rock-salt strontium telluride
functional: PBEsol
isotropic Poisson ratio (VRH): 0.246
longitudinal wave velocity of the polycrystalline aggregate: 3.619 km/s
transverse wave speed c<sub>T</sub> in a polycrystalline solid: 2.099 km/s
θ<sub>D</sub> from the mean sound velocity: 209.7 K